Simulation summary

MgPd5 [#65], +2.4% biaxial strain in the (001) plane, other dimensions held
functional: HISS
density of states within about 0.2 eV of the Fermi level: 0.542 states/eV per atom
energy relative to the unstrained cell: 15.06 meV/atom
mean in-plane stress, positive in tension: 6.138 GPa

TiPdGe [P-62m], +1% uniaxial strain along [11-20], other dimensions held
functional: PBEsol
density of states within about 0.2 eV of the Fermi level: 0.544 states/eV per atom
energy relative to the unstrained cell: 1.147 meV/atom
uniaxial stress, positive in tension: 2.480 GPa

PdGe [P4/nmm]
functional: HSE06
calculated band gap: 0.00 eV

NTiV [#129]
functional: PET-OMat-S (machine-learned potential)
remark: without LO-TO splitting
highest zone-center phonon frequency: 615 cm⁻¹

Pb2STe4Zn3 [#160]
functional: optB88-vdW
formation energy: -0.35 eV per atom

HfTaN [P3m1], on the lattice of HfZrN
functional: WC
density of states within about 0.2 eV of the Fermi level: 0.262 states/eV per atom
mean Fermi velocity: 4.046 10⁵ m/s

ordered CsAgSe0.5Te0.5 [#99]
functional: SevenNet-0 (machine-learned potential)
shear modulus (Hill average): 9.53 GPa
Young's modulus (Hill average): 24.93 GPa
elastic constant C11: 46.51 GPa
elastic constant C12: 16.45 GPa
elastic constant C13: 15.67 GPa
elastic constant C33: 21.57 GPa

InSbSe3 [#36], -1.5% uniaxial strain along [100]
functional: rVV10
lowest optical phonon at the zone centre (negative if imaginary): 24.66 cm⁻¹

ordered FeSi0.5Ge0.5 [#123]
functional: PET-OMat-S (machine-learned potential)
highest zone-centre vibration of the computed cell: 334.4 cm⁻¹
energy of mixing from FeSi and FeGe in the Pm-3m structure: 38.33 meV/atom

GaInN5ScY2 [#8]
functional: PBEsol
bulk modulus: 132 GPa

FeIr6Nb [#187]
functional: SCAN
remark: not the ground state
net magnetic moment: 0.41 μB per atom

Co2PbSn3 [#42]
functional: HSE06
density of states within about 0.2 eV of the Fermi level: 0.336 states/eV per atom

Pd5Zn [#65]
functional: PBEsol
elastic Debye temperature: 309.9 K

Li2RbPSe3S [Cm]
functional: r2SCAN+D4
formation energy: -1.00 eV per atom

Rh2TaV5 [#115]
functional: r2SCAN+SOC
density of states within about 0.2 eV of the Fermi level: 0.705 states/eV per atom

Rb4ZnAs2 [R-3m]
functional: r2SCAN
hole mass (harmonic mean over directions): 2.004 m_e

SiO2 (silica) [#182], +3.38% shear strain between [11-20] and [1-100]
functional: GW (G₀W₀@HSE06)
calculated band gap: 9.19 eV
experiment: unstrained SiO2 (phase not stated): band gap = 8.8 eV (approximate value)

ordered Mg0.5Zn0.5PtO3 [#146]
functional: vdW-DF3-opt1
volume: 10.6 Å³ per atom

Pb2CuO4 [I4/mmm]
functional: PBEsol
density of states within about 0.2 eV of the Fermi level: 0.403 states/eV per atom
shear modulus (Hill average): 49.64 GPa
Young's modulus (Hill average): 132.6 GPa
elastic constant C11: 209.4 GPa
elastic constant C12: 88.68 GPa
elastic constant C13: 96.18 GPa

AlAsSSi [#156]
functional: r2SCAN+D3(BJ)
remark: without LO-TO splitting
highest zone-center phonon frequency: 513 cm⁻¹

Ba2LaTaO6 [R-3], -1% biaxial strain in the (0001) plane
functional: PBEsol
static dielectric constant: 66.4
experiment: unstrained Ba(La0.5Ta0.5)O3 (alloy): static permittivity = 37 (ceramic, microwave frequency)

As3In7N3Sb [#44], -2.4% uniaxial strain along [001]
functional: PBEsol
lowest optical phonon at the zone centre (negative if imaginary): 24.08 cm⁻¹

Hf2N2S [#71]
functional: LDA
remark: doubtful: it includes the strain energy of another functional's geometry
formation energy: -1.97 eV per atom

AgBaBiSr [#216], at 2 GPa
functional: BLYP
remark: without LO-TO splitting
highest zone-center phonon frequency: 95 cm⁻¹